DFT results

DFT (LDA) predicts that Ba3SrPt3 (R-3, No. 148) has an electronic DOS in a window of about ±0.4 eV centered on the Fermi energy of 0.466 states/eV per atom. MS1 gives a neutral Ga-on-As antisite (site 4 of 4) in GaAl6P3As4 (Imm2) (28-atom cell) (remark: doubtful: the moment doesn't fit the electron count, so bands are partly filled on this k-mesh) a calculated widest band gap in the vicinity of the Fermi level of 0.379 eV and a calculated ε(lowest unoccupied) − ε(highest occupied) of 0.000 eV. DFT-HSE06 predicts that the Rb2TeBr4I2(101) surface (I4/m, No. 87) (6.4 Å thick layer) has a calculated energy gap of 2.9 eV. DFT-PBEsol predicts that gadolinium scandate (P21/m, No. 11) has a cell parameter a of 5.936 Å, a b of 3.856 Å, a c-axis lattice parameter of 6.108 Å, a D_calc of 6.062 g/cm^3, an average nearest-neighbour interatomic distance of 2.069 Å and a β (conventional cell) of 101.4 °. Experiment gives GdScO3 (perovskite, Pnma) a density of 6.638 g/cm³ (from unit-cell volume). GAM predicts that Ti substituting for Cr in HfCrRuAl (F-43m) (1 in 8) has a substitutional energy of 0.6 eV. DFT-HSE06 gives the Rb3AuI2(100) surface (I4/mmm, No. 139) (7.6 Å thick layer) an ionization energy of 4.9 eV. RPA@r2SCAN predicts that SrCaTi2O6 (I-42m, No. 121) (remark: doubtful: the cell and its end members may not have kept one structure) has a mixing energy relative to CaTiO3 and SrTiO3 in the I4/mcm structure of 7.657 meV atom⁻¹. DFT-r2SCAN gives a (110) film of AgCu3 (about 8 Å thick ({100} on the underlying cubic axes)) (remark: doubtful) a work function φ of 4.4 eV. r2SCAN+D3(BJ)-ATM predicts that a nanosheet of Bi4Sb2SeTe8 has a CBM depth below vacuum of 4.4 eV. r2SCAN+SOC predicts that the (100) surface of La4BBrCl4 (C2/m) (8.6 Å film) has a work function φ of 2.8 eV. DFT-PBEsol predicts that the SrIrCoB2(100) surface (I-4m2, No. 119) (7.5 Å thick layer) has a work function φ of 4.1 eV. MACE-MPA-0 (machine-learned potential) gives BaGaAl (P4/nmm, No. 129) a lowest optical phonon frequency at Γ (imaginary shown as negative) of 60.55 cm^-1. DFT-r2SCAN predicts that NbV2C2 (R-3m, No. 166) has a V/N of 11 Å³ per atom. PET-OMat-S (machine-learned potential) predicts that Ba4Cd2AsP3 (Cm) has an aggregate shear-wave velocity VS of 1.750 km s⁻¹ and a Debye temperature ΘD from the average sound velocity of 184.0 K. DFT-PBEsol predicts that Ca2MgCu3As4 (C222, No. 21) has an electronic DOS in a window of about ±0.4 eV centered on the Fermi energy of 0.127 states/eV per atom. DFT-PBEsol gives neutral Vac_{Co} (14-fold site) in TiFe2Co5 (I4/mmm, No. 139) (32-site supercell) a mean outward relaxation of the nearest neighbours around the defect of -0.006 Å and a maximum host-atom displacement of 0.055 Å.